Calculated properties

1. orthorhombic CuBa₂Tl₂O₆ (space group Cmce), -1.6% biaxial strain parallel to (001): DFT-PBE longest Tl bond length in the first coordination shell 2.085 Å
2. rutile WO2 (space group P42/mnm): DFT (r2SCAN) (remark: doubtful: it includes the strain energy of another functional's geometry) E_form -2.02 eV/atom [experimental value: WO2 (P21/c): formation enthalpy -570 kJ/mol (298 K)]
3. Pr2MnIr5B2 (space group P4/mbm): DFT-PBE E_form -0.42 eV/atom
4. rhombohedral AlAuTe₂ (space group R-3m): PET-OMAD-S (machine-learned potential) bulk elastic modulus 80 GPa
5. LaOBiS₂, free-standing 2D crystal, biaxially strained in plane by +2%: HSE06@PBE calculated minimum vertical band gap 1.370 eV
6. tetragonal Pt₃Pd₂ (space group I4/mmm): DFT-PBEsol calculated band gap 0.00 eV
7. monoclinic TiZrHf₂N₄ (space group P2/m): MACE-MPA-0 (machine-learned potential) V/N 11.4 Å³ per atom
8. trigonal FeCuCaF₆ (space group P-31c): PBE+U lattice parameter a 5.409 Å, length of lattice vector c 9.829 Å